1. two-atom system of uncharged Ni and Mo in free space, lowest electronic state found, spin-unrestricted: scalar-relativistic CCSD(T) (remark: unlike r2SCAN's) net number of unpaired electrons at 2.2 Å 6
2. two-atom system of uncharged Be and As in free space, lowest electronic state found, spin-unrestricted: scalar-relativistic r²SCAN net number of unpaired electrons at 0.1 Å 1, net number of unpaired electrons at 0.125 Å 1, net number of unpaired electrons at 0.15 Å 1, net number of unpaired electrons at 0.2 Å 1, net number of unpaired electrons at 0.25 Å 1, net number of unpaired electrons at 0.3 Å 1